Calculated properties

| formula | system | functional | remark | result |
|---|---|---|---|---|
| Si(100)-(2×1), with one OH and one H on each dimer, and every OH on the same side of the row | surface Si atom (bonded to O and Si, and to 2 F and N of the adsorbate; 0.4 Å below the adsorbate-free surface's top heavy atom) beside reacted NF3 (split into N (on Si) and 3 × F (on Si)), coverage 0.85 per nm² | HSE06 ΔSCF on r2SCAN+rVV10 geometries | other products may be lower | Si 2p3/2 BE (vs. E_vac of the adsorbate-free surface, one-point calibration to experiment) 106.35 eV; ΔE_B(Si 2p3/2) relative to the substrate line 2.67 eV |
| amorphous SiO2 bearing 4.1 silicon-bound CH3 groups per square nanometer | surface Si atom (bonded to 3 O, and to O of the adsorbate; 1.5 Å below the adsorbate-free surface's top heavy atom) beside reacted acetone (turned into C4H9O (with CH3 from the slab, on Si)), coverage 0.69 per nm² | r2SCAN ΔSCF on r2SCAN+rVV10 geometries | its lab check passed, but had no case like this; one small patch, and a learned potential made the glass; other products may be lower | Si 2p3/2 BE (vs. E_vac of the adsorbate-free surface, one-point calibration to experiment) 107.80 eV; ΔE_B(Si 2p3/2) relative to the substrate line -0.29 eV; ΔBE_initial(Si 2p3/2) vs. substrate peak -0.29 eV; final-state relaxation term in BE(Si 2p3/2) − BE(substrate Si 2p3/2) 0.00 eV |
| bare CoSi2(111), ending in a Si-Co-Si trilayer | surface Si atom (bonded to 3 Co and 3 Si, and to N of the adsorbate; level with the adsorbate-free surface's top heavy atom) beside intact adsorbed tBuNH2, coverage 0.91 per nm² | RPBE ΔSCF on r2SCAN+rVV10 geometries | its lab check passed, but had no case like this | silicon 2p3/2 electron binding energy below the Fermi level after calibration against a single experimental peak 99.58 eV; ΔE_B(Si 2p3/2) relative to the substrate line 0.08 eV |